Calculated properties

calcium chloride (CaCl₂) (Pca2₁, No. 29)
functional: r2SCAN
net magnetization: 0.00 μB per atom

Mo2Ga2C (P-3m1)
functional: r2SCAN
V/N: 14.2 Å3/atom

zinc iron oxide (ZnFe₆O₇) (R3̄, No. 148)
functional: r2SCAN+U
largest local moment: 3.41 μB
magnetization: 0.00 T
energy change from FM to the most stable non-FM ordering: -37 meV per magnetic atom

ordered Hg₀.₅Zn₀.₅Cl₂ (I4̄, No. 82)
functional: r2SCAN+D4
density: 4.19 g/cm3
decomposition energy (negative if stable): 40 meV/atom

LuCuAl intermetallic (P6̄2m, No. 189)
functional: r2SCAN+rVV10
calculated bandgap: 0.00 eV

InGeTe₃ (R3̄, No. 148)
functional: rev-vdW-DF2
heat of formation: -0.16 eV per atom

AgGaGeSe4 (I-4)
functional: r2SCAN
decomposition energy (negative if stable): 36 meV/atom
atomisation energy per atom: 3.23 eV per atom

Li4ZnPF3 (Cmcm)
functional: r2SCAN
density: 3.06 g/cm3
decomposition energy (negative if stable): 87 meV/atom
atomisation energy per atom: 3.78 eV per atom

SiOS (I2₁2₁2₁, No. 24)
functional: r2SCAN
net magnetization: 0.00 μB per atom

mercury(II) hexafluorosilicate (HgSiF₆) (R3̄, No. 148)
functional: r2SCAN
electronic contribution to the dielectric constant: 2.38
wavenumber of the lowest optical phonon at the Γ point: 112 1/cm
top of the phonon spectrum at Γ with the LO–TO correction applied: 829 1/cm

PtBeSi (P4/nmm)
functional: r2SCAN
V/N: 14.3 Å3/atom

Rb₂ZrBr₂Cl₄ (I4/m, No. 87)
functional: r2SCAN+rVV10
V/N: 30.1 Å3/atom

Mg6RhAl2 (P-62m)
functional: r2SCAN
V/N: 19.1 Å3/atom

magnesium peroxide (MgO₂) (Pnnm, No. 58), temperature: 600, doping: 21
functional: r2SCAN with spin-orbit coupling
n-type PF_max (600 K, τ = 10 fs): 27.2 μW/(cm K²)
n-type PF_max (best axis, 600 K, τ = 10 fs): 38.5 μW/(cm K²)
hole transport effective mass at 600 K and a carrier density of 10²¹ cm⁻³: 3.98 mₑ
power factor S²σ at optimal hole doping at 600 K for a relaxation time of 10 fs: 56.7 μW/(cm K²)
(S²σ)_max for hole doping along the highest-PF axis (CRTA, τ = 10 fs, T = 600 K): 117.9 μW/(cm K²)

Li₃Bi₃Se₂S₄ (C2/m, No. 12)
functional: r2SCAN+rVV10
net magnetization: 0.00 μB per atom

tantalum nickel hydride (TaNiH₂) (Cmcm, No. 63)
functional: r2SCAN
heat of formation: -0.16 eV per atom

Ti₃B₂N₂ (R3̄m, No. 166)
functional: r2SCAN
frequency of the highest optical mode at q = 0 neglecting LO–TO splitting: 935 1/cm
minimum optical vibrational frequency: 173 1/cm
root mean square phonon frequency ω_rms: 485 1/cm

potassium tetrabromozincate (K₂ZnBr₄) (P2₁, No. 4)
functional: r2SCAN+rVV10
density: 3.43 g/cm3
decomposition energy (negative if stable): -18 meV/atom
atomisation energy per atom: 2.95 eV per atom

lithium magnesium aluminum silicide (Li₄Mg₂AlSi) (P4̄m2, No. 115)
functional: r2SCAN
density: 1.59 g/cm3
decomposition energy (negative if stable): 38 meV/atom
atomisation energy per atom: 2.42 eV per atom
density of states at the Fermi level: 0.18 per eV per atom

germylene (GeH₂) (Pnma, No. 62)
functional: r2SCAN+rVV10
V/N: 13.5 Å3/atom

sodium beryllium silicide (NaBeSi) (P4/nmm, No. 129)
functional: r2SCAN
heat of formation: 0.13 eV per atom

NbV₂ intermetallic (Fd3̄m, No. 227)
functional: r2SCAN
electron-phonon resistivity at 300 K: 99.8 uOhm cm

ThCTe (C2/m, No. 12)
functional: vdW-DF3-opt2
V/N: 26.1 Å3/atom

α-selenium dioxide
functional: r2SCAN+rVV10
heat of formation: -0.75 eV per atom
experiment: formation enthalpy -230 kJ/mol (298 K)

BSeBr (Pnma, No. 62)
functional: r2SCAN
V/N: 27.2 Å3/atom

orthorhombic SrCuO₂
functional: r2SCAN
minimum plasma energy over polarizations: 0.22 eV
α_sol (flat surface): 65 %
plasmonic figure of merit −ε′/ε″ at 633 nm: 0.00
reflectivity R(λ = 633 nm): 40 %
reflectivity difference ΔR between polarisations at λ = 633 nm: 77 points

hematite (ferric oxide)
functional: r2SCAN+U
net magnetization: 0.00 μB per atom
experiment: saturation moment per atom 0.002 μB (α (hematite), in a saturating field, along perpendicular to [111], weak ferromagnetic moment of canted antiferromagnet)

Mg2PaN3 (C2/m)
functional: an independent-particle absorption spectrum (r2SCAN, shifted to HSE06's gap)
high-frequency dielectric constant ε∞ in the independent-particle approximation: 5.90
νd: 19.7
variation of the optical absorption onset with polarisation: 0.06 eV
calculated absorption onset relative to the band gap: 0.54 eV

LaY₂Tc intermetallic (Pnma, No. 62)
functional: a learned potential, at 300 K with vibrations, on a structure that the potential relaxed and DFT didn't
vibrationally corrected equilibrium volume at 300 K (machine learning interatomic potential): 28.13 Å3/atom

yttrium nickel rhodium silicide (YNiRh₂Si₂) (Imma, No. 74)
functional: r2SCAN+rVV10
density: 7.63 g/cm3
decomposition energy (negative if stable): 10 meV/atom
atomisation energy per atom: 6.10 eV per atom
density of states at the Fermi level: 0.32 per eV per atom

RuRhSb2 (P21/m)
functional: r2SCAN
V/N: 18.6 Å3/atom

SrCd5 (P6/mmm)
functional: r2SCAN
heat of formation: -0.25 eV per atom